Calculated properties

Sr2CrPt4Ga3 in P-4m2 was studied in r2SCAN, where its net magnetic moment μ equals 0.00 μ_B/atom. Ti<sub>3</sub>Si in P4<sub>2</sub>/n was studied in r2SCAN, where its net magnetic moment μ equals 0.00 μ_B/atom. Within r2SCAN+rVV10, C10H10CuN4O6 in P21/c is found to have a net magnetic moment μ of 0.03 μ_B/atom. Sr<sub>5</sub>Pa<sub>3</sub>O<sub>12</sub> in P-62m was studied in r2SCAN, where its net magnetic moment μ equals 0.05 μ_B/atom. Within r2SCAN+U, Ba<sub>3</sub>SrU<sub>2</sub>O<sub>9</sub> in C2 is found to have a net magnetic moment μ of 0.00 μ_B/atom. Within r2SCAN, Y<sub>3</sub>Co<sub>3</sub>Al<sub>4</sub> in Pnma is found to have a net magnetic moment μ of 0.00 μ_B/atom. Within r2SCAN, Ti<sub>2</sub>CuAl in P4/mmm is found to have a net magnetic moment μ of 0.44 μ_B/atom. Na<sub>2</sub>MnHfTe<sub>4</sub> in P2/m was studied in r2SCAN+rVV10, where its net magnetic moment μ equals 0.00 μ_B/atom. Ti2V3W2 in R-3m was studied in r2SCAN, where its net magnetic moment μ equals 0.00 μ_B/atom. Within r2SCAN+U, FeVO<sub>4</sub> in C2/m is found to have a net magnetic moment μ of 0.00 μ_B/atom. CaFe<sub>2</sub>Cl<sub>8</sub> in C2/c was studied in r2SCAN+U+rVV10, where its net magnetic moment μ equals 0.00 μ_B/atom. CuV2O6 in C2/c was studied in r2SCAN+U, where its net magnetic moment μ equals 0.00 μ_B/atom.